Simulation summary

At the HSE06 ΔSCF on r2SCAN geometries level, a defect pair of a fluorine interstitial defect and hafnium at the indium position in InGaZnO$_4$ (indium gallium zinc oxide) (P2/m) (Ga and Zn ordered in rows, charge 0, on the In site with 6 O at 2.17 to 2.23 Å, atom: F with 1 Hf at 2.20 Å, 7 O at 2.27 to 2.69 Å, 2 Zn at 2.29 Å, 1 Ga at 2.32 Å and 2 In at 2.54 to 2.55 Å, part of the defect) (remark: such values missed their lab check, which had only other elements) shows a F 1s core-level shift with respect to F_O in the +1 charge state of -2.08 eV.